Q: What does PET-MAD-S 1.6+D3(BJ) (machine-learned potential) give for Zr2SnSSe5 (#8) (+1.6% (001) biaxial strain, out-of-plane dimension fixed)?
A: The energy difference ΔE with respect to the unstrained lattice is 3.676 meV per atom and the average in-plane stress (tensile positive) is 1.508 GPa.